DFT results

| Compound | Space group | Functional | Result |
|---|---|---|---|
| ThTaN3 | R3c | r²SCAN | net spin moment 0.00 μB per atom |
| Ba2AlRuO6 | R-3m | r²SCAN | net spin moment 0.00 μB per atom |
| LaPtGeH | I4_1md | GGA-PBE | net spin moment 0.00 μB per atom |
| LuMgCd | P6_3/mmc | r²SCAN | shear modulus 32.5 GPa; Young's modulus E 82 GPa |
| LiNd2IrO6 | P21/c | GGA-PBE | density 7.85 g/cm³; formation energy with respect to competing phases -45 meV per atom; density of states at the Fermi energy 0.45 per eV per atom |
| ScRh6Si3P | P-6m2 | r²SCAN | formation enthalpy -0.98 eV atom⁻¹ |
| PbFeO3 | R3 | r²SCAN | average volume per atom 12.2 Å³ per atom |
| SrIn2As2 | P6_3/mmc | GGA-PBE | net spin moment 0.00 μB per atom |
| Si3O5(OH)2 | C2 | r2SCAN+rVV10 | calculated bandgap energy 6.37 eV |
| AgPb2(PO4)2 | P-1 | r²SCAN | maximum local moment m_max 0.45 μ_B; net magnetization 0.00 T; lowest energy among non-FM spin configurations, referenced to FM -28 meV per magnetic atom |
| WMoCl6 | C2/c | r2SCAN+rVV10 | formation enthalpy -1.13 eV atom⁻¹ |
| AgBe3S4 | P-4m2 | r2SCAN+rVV10 | density 3.42 g/cm³; atomization energy per atom 4.26 eV atom⁻¹; density of states at the Fermi energy 0.21 per eV per atom |